{"compound": "SiH2I + SiCl3I abstraction channel of the gas-phase SiH2I2 + SiCl3 reaction", "method": "ωB97X-D3(BJ)", "length of the reacting Si–I bond in the first reactant [angstrom]": 2.41, "Mayer bond order in reactant 1 of the Si–I bond involved in the reaction": 1.18, "Si Hirshfeld charge (first reactant) [e]": 0.24}
{"compound": "vapor-phase conversion of RhCl3 and SiH2I2 into RhCl2I and SiH2ClI by exchange of ligands", "method": "ωB97X-D3(BJ)", "d(Si–I) of the reacting bond in the second reactant [angstrom]": 2.41, "Mayer bond order in reactant 2 of the Si–I bond involved in the reaction": 1.18, "Hirshfeld (stockholder) charge of silicon in the second reactant [e]": 0.24}